| Crystal | Symmetry | Case | Method | Remark | Result |
|---|---|---|---|---|---|
| SiMe3Cl adsorbed on amorphous Ta2O5 with 4.7 OH per nm² | - | associative (non-dissociative) adsorption at 0.79 nm⁻² | r²SCAN+rVV10 | one small patch, and a learned potential made the glass; the surface is metastable, as it has a lower form; at best metastable, as a reacted form is lower in r2SCAN+rVV10 | shortest H···Cl hydrogen-bond distance (surface O-H donor) 2.44 Å; largest Δr(Si–Cl) upon adsorption 0.048 Å; largest Δr(Si–C) upon adsorption -0.010 Å |
| β-silicon nitride | - | titanium–magnesium defect pair ($\mathrm{Ti_{Si}}$–$\mathrm{Mg_{Si}}$), energetically preferred configuration in each charge state | DD-r²SCAN | not checked against measurements | relaxation volume for q = -1, E$_{F}$ at the VBM 16.6 Å^3; ΔV$_{rel}$ (q = -1, E$_{F}$ = E$_{C}$) 14.3 Å^3 |
| zb-ZnO (F-43m) (110) free-standing film of 10 cation layers | - | 2×2 slab with HF adsorbed on both sides, 3 per 58 Å² on each, indexed to a 4.5 × 4.5 × 4.5 Å cell | one-shot HSE06 on r²SCAN+rVV10 orbitals and geometries | not checked against measurements; sensitive to the arrangement of H; the k-mesh can miss a band edge | electron affinity (EA) based on the bulk conduction band edge, averaged over the top and bottom surfaces 5.08 eV |
| a-SiO$_{2}$ with 4.1 F atoms/nm² | - | etch step (*O)3SiF + HF(g) + NH3(g) → (*O)2SiF2 + *OH + NH3(g) (HF breaking the Si-O back bond, with NH3 as the proton's relay), site: Si, initial bonds: F 1.56 Å, O 1.61 Å, O 1.62 Å, O 1.64 Å, bond broken: 1.64 Å, cell area: 1.45 nm² | HSE06-D3(BJ)//r²SCAN+rVV10 with a ωB97M-V cluster correction | r2SCAN+rVV10 missed its lab check on barriers; one patch of a glass that a learned potential made; one site of one small amorphous model; the surface is metastable, as it has a lower form | activation energy from the adsorbed state 0.39 eV; energy of the transition state with respect to the infinitely separated reactants -0.78 eV; reverse activation energy relative to the adsorbed products 1.17 eV; overall energy barrier (largest increase from any state to a subsequent one, including desorption) 0.76 eV |
| subsurface O interstitial in Ru(0001) | - | 10.5 O/nm² adlayer (6 per cell), weakest-bound atom placed in its most stable position at most 2.15 Å beneath the surface, all others adsorbed | BEEF-vdW on rescaled rev-vdW-DF2 geometries | the same calculation in rev-vdW-DF2 missed its lab check on pure metals | E$_{rel}$ with respect to O_ads 2.44 eV |
| monoclinic HfO2 | P21/c | Lu on Hf's site next to Lu on Hf's site, net spin 0 μB at charge 0 and 1 μB at charge -1, in a metastable form at charge -1 | HSE06 | one charge is never the lowest (negative U); from an extrapolated curve; such values missed their lab check | E(q = 0, R$_{eq}$ of q = -1) − E(q = 0, R$_{eq}$ of q = 0) 2.65 eV |
| α-aluminum oxide | - | scandium dopant on an aluminum site ($\mathrm{Sc_{Al}}$), +1 charge state, S = 1/2, symmetry close to C1 | r²SCAN on HSE06 geometries | - | sum of Al atomic spin populations -0.02 electrons; sum of O atomic spin populations 1.02 electrons; sum of Sc atomic spin populations 0.00 electrons |
| C-type yttria | - | cobalt in an interstitial position ($\mathrm{Co_{i}}$) | DD-RSH-CAM | a lower state may be missing; less sure for a partly filled d or f shell; a charge may not be stable; the host's gap may be too wide; this method missed its lab check | transition level ε(1+/0) measured from the VBM 6.57 eV; donor ionization energy (1+/0) 0.51 eV; acceptor ionization energy (0/1-) 6.64 eV; transition level ε(0/1-) measured down from the CBM 0.44 eV |
| bixbyite indium(III) oxide | - | gallium–aluminum defect pair ($\mathrm{Ga_{In}}$–$\mathrm{Al_{In}}$), charge +1, spin 1/2, on the In site with 6 O at a mean 2.18 Å and the In site with 6 O at a mean 2.19 Å, about C1 symmetry, nucleus: O with 1 Al at 1.96 Å and 2 In at 2.22 to 2.35 Å, with the most spin | r²SCAN on HSE06 geometries | - | nuclear quadrupole coupling constant of ¹⁷O -11.1 MHz; spin density integrated over the atom's Voronoi cell 0.715 electrons |
| amorphous In-Ga-Zn oxide (In:Ga:Zn = 1:3:6) | - | Zn atom (bonded to 4 O at 1.96 to 1.99 Å), defect-free, quenched sample 7 | HSE06 on r²SCAN geometries | such values missed their lab check; a learned potential made the glass | ⁶⁷Zn C_Q -12.4 MHz |
| a-In–Ga–Zn–O with cation ratio In:Ga:Zn = 1:4:1 | - | O atom (bonded to 1 In and 2 Ga; 3.39 Å from the defect) at an O vacancy holding one H (charge -1; as H on metal; the missing O was bonded to 1 In, 2 Ga and 1 Zn; nearest metals Ga at 1.7 Å, Zn at 2.1 Å, In at 2.3 Å, Ga at 2.6 Å and Ga at 3.4 Å) | LAK on r²SCAN geometries | such values missed their lab check; a learned potential made the glass; metals trap two of the electrons, and in HSE06 such forms are almost never as stable as charge +1; includes a lasting rearrangement of the glass | electric quadrupole coupling constant C_Q of the O-17 nucleus 4.83 MHz |
| the gas-phase ion-pair formation e⁻ + Cr(CO)5(OH2) → Cr(CO)4(OH2)⁻ + CO⁺ + e⁻ | - | - | PBE0-D3(BJ)//ωB97X-D3(BJ) | not checked against measurements | thermochemical reaction threshold ΔE(0 K) 14.19 eV |
| a Si vacancy near the interface of SiO2 on 4H-SiC(1-100) | - | 0.2 Å into the 4H-SiC from interface 2, at a site bonded to 3 C + 1 O | TASK | one site in one model; the defect moves or rebonds away from this site; a broken-symmetry spin state; the same calculation in HSE06 missed its lab check | Hubbard U of the defect level, U_eff, with q = 0 as the middle charge state -0.37 eV; Hubbard U of the defect level, U_eff, with q = -1 as the middle charge state 0.72 eV |
| gas-phase dissociation SbCl2(OtBu)⁺ → SbCl(OtBu)⁺ + Cl | - | - | ωB97M-V//ωB97X-D3(BJ) | not checked against measurements; the ion is at best metastable | dissociation energy at 0 K 1.51 eV |
| WC-type tantalum mononitride | - | vacancy–arsenic defect pair ($\mathrm{V_{N}}$–$\mathrm{As_{N}}$), most stable configuration on the diffusion path | r²SCAN | a rival form or path lies close; a doubtful electronic state; not checked against measurements | lowest eigenvalue of the elastic dipole tensor (positive for lattice expansion) 30.6 eV; median of the three elastic dipole tensor eigenvalues (positive when the crystal tends to expand) 30.6 eV; P$_{1}$ (elastic dipole principal values ordered P$_{1}$ ≥ P$_{2}$ ≥ P$_{3}$, positive for dilatation of the crystal) 31.5 eV |
| a-In–Ga–Zn–O with cation ratio In:Ga:Zn = 2:3:1 | - | O atom (bonded to 2 In and 2 Zn; 3.08 Å from the defect) at an O vacancy with one H 2.5 Å away (charge -1; as H on metal; the missing O was bonded to 2 Ga and 1 Zn; the metals nearest to the vacant site are Ga at 1.4 Å, Zn at 1.6 Å, Ga at 2.9 Å, Ga at 3.4 Å and Zn at 3.4 Å) | r²SCAN | not checked against measurements; a learned potential made the glass; metals trap two of the electrons, and in HSE06 such forms are almost never as stable as charge +1; without the cell's charged background, about 0.2 eV higher per unit of positive charge; with the core hole its sign may differ | initial-state O 1s core-level shift (CLS) from the mean O binding energy in the defect-free film -0.29 eV; initial-state O 1s core-level shift (CLS) from the same atom's binding energy in the pristine structure 0.06 eV |
| gaseous Ir(acac)(cod) | - | name: (acetylacetonato)(1,5-cyclooctadiene)iridium | G0W0@ωB97X-D3(BJ)//ωB97X-D3(BJ) | not checked against measurements | binding energy of occupied level 7 counted down from the HOMO, degenerate levels counted once 9.6 eV; binding energy of occupied level 8 counted down from the HOMO, degenerate levels counted once 10.6 eV; binding energy of occupied level 9 counted down from the HOMO, degenerate levels counted once 11.1 eV; binding energy of occupied level 10 counted down from the HOMO, degenerate levels counted once 11.4 eV; binding energy of occupied level 11 counted down from the HOMO, degenerate levels counted once 12.2 eV; binding energy of occupied level 12 counted down from the HOMO, degenerate levels counted once 12.2 eV |
| Si(CH$_{3}$)$_{2}$-O Si-O bond of the ring Si(CH$_{3}$)$_{2}$O(SiH$_{2}$O) (a low-k organosilicate cluster model) cleaved by HF in water | - | 3 added explicit waters, c(etchant) = 1 mol/L, along the associative path | ωB97M-V/SMD//B3LYP-D4 | this method missed its lab check | Gibbs free energy of the reactant complex relative to the separated reactants at 25 °C 26.9 kJ/mol; ΔG$_{PC}$ relative to isolated reactants (T = 25 °C) -91.8 kJ/mol |
| aluminum-doped CdTe (F-43m) with a dopant concentration of 9.0×10²⁰ atoms/cm³ (6.25% of the cadmium replaced) | - | neutral dopants in a periodic supercell, lattice constants fixed at the undoped r2SCAN+rVV10 values, without SOC | r²SCAN | the same calculation in HSE06 missed its lab check; the sampled k-points may miss some valleys | E$_{F}$ − E$_{V}$ 2.291 eV; increase in the optical gap ΔE$_{g}$,opt 1.217 eV; electron conductivity effective mass 0.375 mₑ; unscreened Drude plasma energy 1.82 eV |
| luzonite-type AlGa$_{3}$As$_{4}$ | - | vanadium dopant on an aluminum site, atomically ordered alloy | DD-RSH-CAM | this method missed its lab check on levels | PL FWHM (300 K, hole capture, initial charge -1) 0.25 eV |
| extra O atom at an interstitial site near the amorphous Al$_{2}$O$_{3}$/amorphous In$_{3}$GaZn$_{2}$O$_{8}$ interface | - | 2.6 Å into the amorphous In3GaZn2O8 from interface 2, bonded to 1 O + 1 Zn at charge +1, bonded to 1 Ga + 1 In + 1 Zn at charge -2, Fermi level at the VBM of amorphous In3GaZn2O8, against O2 molecules | HSE06 | one site in one model; not converged with the cell's size; not checked against measurements | E$_{form}$(q = +1) -0.08 eV |
| a free-standing (001) film of 6 cation layers cut from polar orthorhombic (Pca21) ZrO2 | - | polar axis c, 1×2 cell, with 2 × (OH⁻ added on the positive face and H⁺ added on the negative face), doped with 1 Sn for Zr per 53 Å² cell, dopants in the middle layers | r²SCAN+rVV10 | not checked against measurements | solution energy (taking up rutile SnO2 and giving off monoclinic ZrO2) 0.412 eV per Sn |
| adsorbed Zn cluster of size n = 5 on Cu(111) | - | lowest-lying isomer found, unreacted with the support | r²SCAN+rVV10 | this method missed its lab check; a larger cell may hold a lower, longer shape | binding energy per atom relative to isolated adatoms (positive = bound) 0.12 eV; energy cost of splitting off one atom as an isolated adatom 0.32 eV; E$_{f}$/atom, referenced to the bulk metal 0.05 eV; cluster binding energy per atom with respect to atoms in vacuum (> 0 if bound) 1.64 eV; energy to split into supported clusters of 3 and 2 atoms 0.33 eV |
| polar orthorhombic (Pca21) Hf0.5Zr0.5O2 with N on 3.12% of the anion sites and compensating vacancies on 1.56% of the O sites | - | (001) film at 0% biaxial strain, one quasi-random Hf16Zr16O61N2 cell, uniform polarization reversal with the polar and spacer layers swapping roles | HSE06 on r²SCAN+rVV10 geometries | not checked against measurements | switching barrier E$_{b}$ 63.4 meV per formula unit |